DFT results

With DFT-r2SCAN, we obtain for TlNi$_2$S$_3$ (space group P-3m1) a high-frequency relative permittivity of 24.80.